Mg2SnSiO6 in R3, rhombohedral; SevenNet-0 (machine-learned potential); elastic constant C44: 62.40 GPa; Poisson's ratio (Hill average): 0.286; longitudinal speed of sound in a polycrystal: 7.509 km/s; transverse speed of sound in a polycrystal: 4.111 km/s; elastic Debye temperature: 625.9 K